Simulation summary

1. Hf2Si (I4/mcm), -1.2% biaxial strain in the (001) plane: r²SCAN strain perpendicular to the (001) plane 0.645 %
2. BaHgAsH (P4/nmm), -0.5% biaxial strain in the (001) plane: GGA-PBEsol strain perpendicular to the (001) plane 0.966 %
3. tetragonal BaNiSn3 (No. 107), -2% biaxial strain in the (001) plane: r²SCAN strain perpendicular to the (001) plane 1.456 %
4. tetragonal ordered Mg0.25Cd0.25Zn0.5S (No. 111), +2% biaxial strain in the (001) plane: HSE strain perpendicular to the (001) plane -2.551 %
5. scheelite-type BaMoO4 (No. 88), -0.75% biaxial strain in the (001) plane: r²SCAN strain perpendicular to the (001) plane 0.801 %
6. tetragonal Pd2Ta3 (No. 139), +1% biaxial strain in the (001) plane: r²SCAN strain perpendicular to the (001) plane -1.135 %
7. AlB2P2As (I-4m2), -1% biaxial strain in the (001) plane: r²SCAN strain perpendicular to the (001) plane 0.545 %
8. tetragonal ordered MgSe0.25Te0.75 (No. 121), +0.8% biaxial strain in the (001) plane: r²SCAN strain perpendicular to the (001) plane -1.089 %
9. tetragonal ordered Mg0.4Zn0.6O (No. 139), +1% biaxial strain in the (001) plane: r²SCAN strain perpendicular to the (001) plane -0.912 %
10. tetragonal CuInO3SSr2 (No. 129), -0.8% biaxial strain in the (001) plane: HSE strain perpendicular to the (001) plane 0.793 %
11. tetragonal Cs2F5Mo (No. 123), -1.5% biaxial strain in the (001) plane: HSE (remark: not the ground state) strain perpendicular to the (001) plane 0.315 %
12. tetragonal LaOsSi3 (No. 107), -3% biaxial strain in the (001) plane: r²SCAN strain perpendicular to the (001) plane 2.114 %
13. tetragonal O4SnTi (No. 119), +1.5% biaxial strain in the (001) plane: r²SCAN strain perpendicular to the (001) plane -1.800 %
14. tetragonal ordered Ta0.5Nb0.5Co3Al2 (No. 139), -0.75% biaxial strain in the (001) plane: r²SCAN strain perpendicular to the (001) plane 0.602 %
15. V3Mo5 (P4/mmm), -0.5% biaxial strain in the (001) plane: r²SCAN strain perpendicular to the (001) plane 0.354 %
16. tetragonal ordered Cd0.2Hg0.4Zn0.4Se (No. 119), +1% biaxial strain in the (001) plane: r²SCAN strain perpendicular to the (001) plane -1.348 %
17. tetragonal Br3ClF4Rb2Sc2 (No. 107), -1.5% biaxial strain in the (001) plane: r²SCAN strain perpendicular to the (001) plane 0.786 %
18. LaAgMo2O8 (I-4), -1.5% biaxial strain in the (001) plane: r²SCAN strain perpendicular to the (001) plane 1.553 %
19. tetragonal Ag2MgS4Sn (No. 111), -2% biaxial strain in the (001) plane: HSE strain perpendicular to the (001) plane 2.626 %
20. tetragonal Al2SrTe4 (No. 97), -1.5% biaxial strain in the (001) plane: r²SCAN strain perpendicular to the (001) plane 0.625 %
21. tetragonal CaCl2I2Rb2 (No. 139), +2% biaxial strain in the (001) plane: r²SCAN strain perpendicular to the (001) plane -0.833 %
22. tetragonal BaNi2P2 (No. 139), +1.2% biaxial strain in the (001) plane: GGA-PBEsol strain perpendicular to the (001) plane -1.433 %
23. chalcopyrite As2GeZn, +2.4% biaxial strain in the (001) plane: r²SCAN strain perpendicular to the (001) plane -2.232 %
24. tetragonal Au4V (No. 139), +1.5% biaxial strain in the (001) plane: r²SCAN strain perpendicular to the (001) plane -2.284 %
25. tetragonal Ag2BGaO4 (No. 82), -0.75% biaxial strain in the (001) plane: HSE strain perpendicular to the (001) plane 1.163 %
26. monoclinic ordered Na0.5Li1.5BF5 (No. 12), +1% biaxial strain in the (001) plane: HSE strain perpendicular to the (001) plane -0.785 %
27. tetragonal AlLi2Se4Tl (No. 82), -3% biaxial strain in the (001) plane: r²SCAN strain perpendicular to the (001) plane 3.527 %
28. tetragonal Cu2HgPbS4 (No. 121), -1% biaxial strain in the (001) plane: r²SCAN strain perpendicular to the (001) plane 1.397 %
29. Nb5Fe (P4/mmm), -0.8% biaxial strain in the (001) plane: r²SCAN strain perpendicular to the (001) plane 0.838 %
30. tetragonal AlBaGaSe4 (No. 125), -0.75% biaxial strain in the (001) plane: HSE strain perpendicular to the (001) plane 0.271 %
31. tetragonal PdRhTi4 (No. 123), -2% biaxial strain in the (001) plane: r²SCAN strain perpendicular to the (001) plane 3.245 %
32. tetragonal GeLi2MgTe4 (No. 82), +2% biaxial strain in the (001) plane: r²SCAN strain perpendicular to the (001) plane -2.711 %